Calculated properties

- graphite (C) (space group P63/mmc): r2SCAN0 lattice parameter along the a axis 2.443 Å, lattice constant c 7.118 Å; vs measured: a = 2.461, c = 6.701 Å (hexagonal, 293 K)